Simulation summary

LiLuTe2 (R-3m) by HSE -> calculated least direct gap 3.17 eV, density 6.54 g/cm³, energy above competing phases -33 meV/atom
Zr3Fe4Ge4 (Immm) by r²SCAN -> formation energy -0.48 eV per atom
GaMoO7V (Pm) by GGA-PBE -> density 1.76 g/cm³, energy above competing phases 36 meV/atom, cohesive energy 5.65 eV/atom
Al2Se3 (Cc) by HSEsol -> magnetic moment 0.00 μB per atom